Calculated properties

Task: estimate the r2SCAN+rVV10 result for adsorbed SF₆ on the hydroxylated (001) surface of monoclinic HfO₂, with 7.6 bridging OH groups per nm² (coverage 0.95 × 10¹⁴ cm⁻², molecular state) (remark: not checked against measurements).
Answer: ΔE_ads (negative means binding) -0.37 eV

Q: What does RPBE-D3//r2SCAN+rVV10 give for CH₄ on Si(111) whose top Si atoms each carry one OH (coverage 0.87 × 10¹⁴ cm⁻², molecular state) (remark: not checked against measurements; an idealized termination)?
A: The ΔE_ads (negative means binding) is -0.14 eV.

Task: estimate the rev-vdW-DF2 result for HNMe2 adsorbed on bare ZrN(100) (coverage 0.73 per nm², intact) (remark: the same calculation in r2SCAN+rVV10 missed its lab check).
Answer: ΔE_ads (negative means binding) -1.11 eV

Q: What does ωB97M-V//r2SCAN+rVV10 give for HfCp(NMe2)3 adsorbed on bare InP(110) (coverage 0.68 per nm², intact) (remark: the same calculation in r2SCAN+rVV10 missed its lab check)?
A: The ΔE_ads (negative means binding) is -1.61 eV.